compound & symmetry & case & measured & functional & remark & result \\
\hline
vapor-phase elimination of atomic Br from TeOBr$_{2}$ to give TeOBr & - & - & - & CCSD(T)//ωB97X-D3(BJ) & not checked against measurements & BDE at 0 K 2.07 eV \\
BHOH* → BOH* + H* on Mo(110) & - & - & - & harmonic transition-state theory on optB88-vdW//rev-vdW-DF2 & the same calculation in rev-vdW-DF2 missed its lab check on barriers & log10 of the forward rate constant in s⁻¹ at 200 °C 12.2; log10 of the forward rate constant in s⁻¹ at 300 °C 12.4; log10 of the forward rate constant in s⁻¹ at 400 °C 12.5; log10 of the site-normalized backward rate constant in s⁻¹ at unit coverages, 300 °C 10.1 \\
LuSi & Cmcm, #63 & - & - & DFT (PBEsol) & not checked against measurements & Sharvin conductance per unit area through the (111) plane 0.587 ×10¹⁵ S/m²; ballistic conductance per area, mean over all planes 0.484 ×10¹⁵ S/m² \\
near-interface oxygen vacancy in a-Al$_{2}$O$_{3}$/a-InGaZnO$_{4}$ & - & mixed Al/Ga coordination (2 Al, 1 Ga), 1.2 Å inside a-Al$_{2}$O$_{3}$ from interface 1 & - & DFT (r2SCAN) & one site in one model; includes a wider rearrangement of the stack; not converged with the cell's size; a lower structure may be missing; the same calculation in HSE06 missed its lab check & disproportionation energy U_eff for 2 D^q → D^(q+1) + D^(q−1), q = +1 -1.57 eV \\
gaseous ReH4⁺ & - & triplet, cation of: rhenium tetrahydride & - & ωB97X-D3(BJ) & - & Re–H interatomic distance (central atom to ligand) 1.627 Å; H-Re-H bond angle 109 deg \\
the gas-phase dissociative ionization e⁻ + SiF3(OSiH3) → SiF2(OSiH3) + F⁺ + 2 e⁻ & - & - & - & PBE0-D3(BJ)//ωB97X-D3(BJ) & not checked against measurements & thermodynamic threshold energy at 0 K 24.20 eV \\
Au & Fm-3m, #225 & fully relaxed (001)[110] shear deformation & - & DFT (r2SCAN) & past the first instability in r2SCAN & volume strain ε$_{V}$ under 10.5% applied shear strain 0.8 %; volume strain ε$_{V}$ under 12.2% applied shear strain 1.0 %; volume strain ε$_{V}$ under 14% applied shear strain 1.3 %; volume strain ε$_{V}$ under 15.8% applied shear strain 1.5 %; volume strain ε$_{V}$ under 17.5% applied shear strain 1.8 % \\
polar orthorhombic (Pca21) Hf0.5Zr0.5O2 with La on 6.25% of the cation sites and compensating vacancies on 1.56% of the O sites & - & (111) film at +1% biaxial strain, one quasi-random Hf15Zr15La2O63 cell & - & r²SCAN+rVV10 & - & V per cation 34.56 Å3; mean polar displacement of the anions from their fluorite sites 0.270 Å; (σ$_{xx}$ + σ$_{yy}$)/2 with z along the plane normal, tensile positive 3.5 GPa \\
gaseous GeH(SiH3) & - & name: hydrido(silyl)germanium & - & CCSD(T)//ωB97X-D3(BJ) & not checked against measurements & ionization energy (adiabatic, cation rearranged) 8.08 eV; vertical electron affinity 1.46 eV; adiabatic electron affinity (EA_a) 1.58 eV; vertical photodetachment energy of the anion 1.66 eV \\
aqueous Ge(SiH$_{3}$)(OH)$_{2}$-SiH$_{3}$ + F⁻ reaction (Ge–Si cleavage, SiGe cluster model) & - & 2 additional explicit water molecules, 1 M etchant, associative mechanism & - & LC-ωPBE-D3(BJ)/SMD//B3LYP-D4 & this method missed its lab check & G(product complex) − G(separated reactants) at 25 °C -4.8 kJ/mol \\
MoOCl$_{2}$···SiH$_{3}$Cl product complex formed by gas-phase abstraction from MoOCl$_{3}$ by SiH$_{3}$ & - & in the S = 1 spin state & - & r²SCAN-D4//ωB97X-D3(BJ) & not checked against measurements & enthalpy relative to the separated reactants at 298 K -120.9 kJ/mol \\
H atom transfer from adsorbed SiH$_{3}$N(CH$_{3}$)$_{2}$ to the Si-terminated C54-TiSi$_{2}$(111) surface, leaving SiH$_{2}$N(CH$_{3}$)$_{2}$* & - & - & - & harmonic transition-state theory on optB88-vdW//rev-vdW-DF2 & the same calculation in rev-vdW-DF2 missed its lab check on barriers & log10 of the forward rate constant in s⁻¹ at 200 °C 12.8; log10 of the forward rate constant in s⁻¹ at 300 °C 12.8; log10 of the forward rate constant in s⁻¹ at 400 °C 12.9; log10 of the site-normalized backward rate constant in s⁻¹ at unit coverages, 300 °C 8.6; common logarithm of the reaction probability per molecule striking the surface from the gas at 300 °C 0.0 \\
clean TiN (100) facet & - & reaction Ru(tmm)(CO)3 → Ru(tmm)(CO)2* + CO* (Ru(tmm)(CO)3 = tricarbonyl(trimethylenemethane)ruthenium) at a full inhibitor layer of pyridine (bound by pyridine → C5H4N* + ½ H2; 4.5 per nm²), less one molecule per cell,, 1.78 nm² supercell & - & optB88-vdW//r²SCAN+rVV10 & not checked against measurements & apparent activation energy relative to the separated reactants 1.21 eV; activation energy from the adsorbed state 1.81 eV; TS energy on the inhibited surface relative to that on the uninhibited surface, each at its best site 1.78 eV; reaction energy with the products still adsorbed, referenced to the separated reactants 0.17 eV \\
gas-phase dissociative electron attachment e⁻ + SnMe2Br2 → SnMeBr2⁻ + CH3 & - & - & - & ωB97M-V//ωB97X-D3(BJ) & not checked against measurements & thermodynamic threshold energy at 0 K -0.31 eV \\
amorphous Ga-Zn oxide (Ga:Zn = 5:1) & - & O atom (bonded to 3 Ga at 1.91 to 1.95 Å), defect-free, quenched sample 1 & - & DFT (r2SCAN) & such values missed their lab check; a learned potential made the glass; the sign means little, as η is near 1 & C_Q(¹⁷O) 3.60 MHz; η (EFG) 0.98 \\
the reaction SiHF* → SiH* + F* on Si-terminated NbSi2(10-12) & - & - & - & RPBE//rev-vdW-DF2 & not checked against measurements; the surface itself rearranges & ΔE of reaction with adsorbates at infinite separation -0.08 eV \\
CoSi$_{2}$ & Fm-3m, #225 & fluorite-type structure, under a constant hydrostatic pressure of 4 GPa & CoSi2 (CaF2 structure, Fm-3m) at ambient pressure: a = 5.356 Å (298 K) & DFT (r2SCAN) & - & length of lattice vector a 5.279 Å \\
the bcc Ta(110) / hcp Ru(0001) junction & - & mean of 3 small samples, listed from the bottom up, matched at 9:11 surface cells, strained by up to 0.1%, each crystal's close-packed rows turned from the last one's by 5°, with about 50% of the atoms exchanged at random between the two interfacial planes & - & r²SCAN + Landauer transport & this method missed its lab check on sharp joins of pure metals; the mixing is imposed, and needn't be stable; may not be converged & specific resistance 1.02 fΩ m² \\
H interstitial in amorphous In-Ga-O (In:Ga = 1:5) & - & charge: -1, H–Ga bond: 1.61 Å, nearest O to H: 2.50 Å & - & DFT (r2SCAN) & a learned potential made the glass; this method's wavenumbers just missed their lab check & ω$_{max}$ of H (harmonic) 1736 cm⁻¹; Bader charge of the hydrogen atom -0.46 e \\
rhombohedral AlF$_{3}$ & - & Cr interstitial & - & hybrid DFT (HSE06) & a lower state may be missing; less sure for a partly filled d or f shell; the host's gap may be too narrow; this method missed its lab check & (+/2+) defect level above the top of the valence band 5.72 eV; (+/2+) defect level below the bottom of the conduction band 4.82 eV \\
the gas-phase dissociative ionization e⁻ + SiHEt2 → SiEt2⁺ + H + 2 e⁻ & - & - & - & CCSD(T)//ωB97X-D3(BJ) & not checked against measurements & thermodynamic threshold energy at 0 K 10.42 eV \\
free pair of neutral nickel and lanthanum atoms & - & ΔE = E$_{pair}$ − ΣE_atom, lowest electronic state identified & - & scalar-relativistic MP2 & not checked against measurements & V(r = 0.45 Å) 3119.4 eV; V(r = 0.5 Å) 2223.1 eV; V(r = 0.6 Å) 1216.5 eV; V(r = 0.7 Å) 705.5 eV; V(r = 0.8 Å) 413.1 eV; V(r = 0.9 Å) 240.3 eV \\
hydroxylated MgO(111), with 13.1 bridging OH per nm² & - & band of the bend of OH bonded to three Mg and Mo (the lower in wavenumber of 2 such; one mode per cell) at the reacting site after the step O-H* + MoO2Cl2 → O-MoO2Cl* + HCl, cell area 0.9 nm² & - & rev-vdW-DF2 & not checked against measurements; the product may have lower forms & IR intensity per cell with the field normal to the surface 0.0 km/mol \\
non-crystalline In–Ga–Zn oxide with [In]:[Ga]:[Zn] = 4:1:1 & - & Zn atom (bonded to 4 O; 2.36 Å from the defect) at an O vacancy (charge 0; the missing O was bonded to 1 In, 1 Ga and 2 Zn; nearest metals Ga at 1.6 Å, In at 1.7 Å, Zn at 2.4 Å, Zn at 2.5 Å and Zn at 3.5 Å) & - & LAK on r²SCAN geometries & such values missed their lab check; a learned potential made the glass; the sign means little, as η is near 1 & ⁶⁷Zn quadrupolar coupling constant C_Q 26.7 MHz \\